Calculated properties

Task: estimate the r2SCAN+rVV10 with HSE06 band edges result for a bilayer with ZrSe$_2$ on top of ZrS$_2$.
Answer: electron barrier from the lower sheet into the upper 0.082 eV

Task: estimate the r2SCAN+rVV10 with HSE06 band edges result for GaGeTe on BiI3.
Answer: electron barrier from the lower sheet into the upper 0.912 eV

Task: estimate the r2SCAN+rVV10 with HSE06 band edges result for a bilayer with WSSe on top of GaTe.
Answer: electron barrier from the lower sheet into the upper 0.202 eV

Task: estimate the r2SCAN+rVV10 with HSE06 band edges result for a bilayer with ZrNBr on top of WSi$_2$N$_4$.
Answer: electron barrier from the lower sheet into the upper -1.491 eV

Q: What does r2SCAN+rVV10 with HSE06 band edges give for a bilayer with GaGeTe on top of GaS?
A: The electron barrier from the lower sheet into the upper is -0.196 eV.

Q: What does r2SCAN+rVV10 with HSE06 band edges give for a bilayer with MoS$_2$ on top of ZrS$_2$?
A: The electron barrier from the lower sheet into the upper is 0.838 eV.

Task: estimate the r2SCAN+rVV10 with HSE06 band edges result for a bilayer with SbI$_3$ on top of phosphorene.
Answer: electron barrier from the lower sheet into the upper -0.188 eV

Q: What does r2SCAN+rVV10 with HSE06 band edges give for PtSeTe on WSi2N4?
A: The electron barrier from the lower sheet into the upper is -0.661 eV.

Task: estimate the r2SCAN+rVV10 with HSE06 band edges result for a bilayer with HfSSe on top of HfS$_2$.
Answer: electron barrier from the lower sheet into the upper 0.078 eV

Task: estimate the r2SCAN+rVV10 with HSE06 band edges result for a bilayer with BiOI on top of HfNCl.
Answer: electron barrier from the lower sheet into the upper -0.660 eV

Q: What does r2SCAN+rVV10 with HSE06 band edges give for a bilayer with In2Se3-tet on top of MoSeTe?
A: The electron barrier from the lower sheet into the upper is -0.562 eV.

Task: estimate the r2SCAN+rVV10 with HSE06 band edges result for a bilayer with HfNCl on top of PtSe$_2$.
Answer: electron barrier from the lower sheet into the upper 0.002 eV

Task: estimate the r2SCAN+rVV10 with HSE06 band edges result for a bilayer with TiNBr on top of MoSeS.
Answer: electron barrier from the lower sheet into the upper -0.981 eV

Task: estimate the r2SCAN+rVV10 with HSE06 band edges result for a bilayer with GaSe on top of antimonene.
Answer: electron barrier from the lower sheet into the upper 0.038 eV

Q: What does r2SCAN+rVV10 with HSE06 band edges give for a bilayer with In2Se3-oct on top of TiNBr?
A: The electron barrier from the lower sheet into the upper is -0.059 eV.

Q: What does r2SCAN+rVV10 with HSE06 band edges give for a bilayer with BiOBr on top of MoTe$_2$?
A: The electron barrier from the lower sheet into the upper is -1.125 eV.

Q: What does r2SCAN+rVV10 with HSE06 band edges give for WTeS on MoS2?
A: The electron barrier from the lower sheet into the upper is -0.218 eV.

Task: estimate the r2SCAN+rVV10 with HSE06 band edges result for SnSe on MoS2.
Answer: electron barrier from the lower sheet into the upper 0.809 eV

Q: What does r2SCAN+rVV10 with HSE06 band edges give for WSeTe on SnSe2 (remark: unreliable, as it has next to no gap)?
A: The electron barrier from the lower sheet into the upper is 1.518 eV.

Q: What does r2SCAN+rVV10 with HSE06 band edges give for a bilayer with WTe$_2$ on top of MoTe$_2$?
A: The electron barrier from the lower sheet into the upper is 0.090 eV.

Task: estimate the r2SCAN+rVV10 with HSE06 band edges result for MoSSe on WTeSe.
Answer: electron barrier from the lower sheet into the upper 0.249 eV

Q: What does r2SCAN+rVV10 with HSE06 band edges give for a bilayer with W$_{0.75}$Mo$_{0.25}$S$_2$ on top of ZrS$_2$?
A: The electron barrier from the lower sheet into the upper is 1.056 eV.

Task: estimate the r2SCAN+rVV10 with HSE06 band edges result for antimonene on PtTe2.
Answer: electron barrier from the lower sheet into the upper 0.409 eV

Task: estimate the r2SCAN+rVV10 with HSE06 band edges result for a bilayer with HgI$_2$ on top of GeI$_2$.
Answer: electron barrier from the lower sheet into the upper -0.305 eV

Q: What does r2SCAN+rVV10 with HSE06 band edges give for a bilayer with WSeTe on top of PdS$_2$?
A: The electron barrier from the lower sheet into the upper is 0.756 eV.

Q: What does r2SCAN+rVV10 with HSE06 band edges give for a bilayer with PtSeTe on top of W$_{0.25}$Mo$_{0.75}$Se$_2$?
A: The electron barrier from the lower sheet into the upper is -0.024 eV.

Q: What does r2SCAN+rVV10 with HSE06 band edges give for a bilayer with HgI$_2$ on top of GaS?
A: The electron barrier from the lower sheet into the upper is -0.401 eV.

Q: What does r2SCAN+rVV10 with HSE06 band edges give for a bilayer with HfSeS on top of ZrSSe?
A: The electron barrier from the lower sheet into the upper is 0.216 eV.

Q: What does r2SCAN+rVV10 with HSE06 band edges give for a bilayer with PtS$_2$ on top of PtTeS?
A: The electron barrier from the lower sheet into the upper is 0.922 eV.

Q: What does r2SCAN+rVV10 with HSE06 band edges give for a bilayer with WSTe on top of phosphorene?
A: The electron barrier from the lower sheet into the upper is 0.785 eV.

Q: What does r2SCAN+rVV10 with HSE06 band edges give for PtSeS on MoSeTe?
A: The electron barrier from the lower sheet into the upper is -1.001 eV.

Q: What does r2SCAN+rVV10 with HSE06 band edges give for a bilayer with MoSe$_2$ on top of SiH?
A: The electron barrier from the lower sheet into the upper is -1.171 eV.